1. Mn2Fe2Si (P212121, No. 19): r²SCAN (remark: the magnetic order is undecided) largest atomic moment 3.46 μB, magnetisation 2.18 T, size of the spin polarisation at Fermi level 10 %, lead of parallel spins over the best other order 3.1 meV per magnetic atom
2. Gd2AlGe2 (C2/c): r²SCAN largest atomic moment 7.20 μB, magnetisation 1.60 T, size of the spin polarisation at Fermi level 15 %, lead of parallel spins over the best other order 17 meV per magnetic atom
3. double perovskite La2FeIrO6: r²SCAN largest atomic moment 3.78 μB, magnetisation 0.00 T, lead of parallel spins over the best other order -22.4 meV per magnetic atom
4. Na2CuFeO4 (P2/m, No. 10): r2SCAN+U largest atomic moment 4.01 μB, magnetisation 0.00 T, lead of parallel spins over the best other order -2 meV per magnetic atom
5. GdLuO3 (R-3, No. 148): r²SCAN largest atomic moment 6.84 μB, magnetisation 0.00 T, lead of parallel spins over the best other order -3 meV per magnetic atom
6. CdFeF6 (P-31c, No. 163): r2SCAN+U largest atomic moment 3.35 μB, magnetisation 0.44 T, lead of parallel spins over the best other order 6 meV per magnetic atom
7. Fe4Cr2O9 (Cc): r2SCAN+U largest atomic moment 3.89 μB, magnetisation 0.00 T, lead of parallel spins over the best other order -178 meV per magnetic atom
8. LiCrP2Se6 (C2, No. 5): r2SCAN+rVV10 (remark: the magnetic order is undecided) largest atomic moment 2.88 μB, magnetisation 0.15 T, lead of parallel spins over the best other order 0.0 meV per magnetic atom